carbon diselenide [P4_2/mnm], pressurized to 1.5 GPa | rVV10 | volume 25.9 A^3/atom